DFT results

We ran r²SCAN on LuScNb2O8 in I-4m2 and found that its mean atomic volume is 14 Å³/atom. We ran MS-B86bl on HfAuCu4 in F-43m (at 2 GPa) and found that its mean atomic volume is 13 Å³/atom.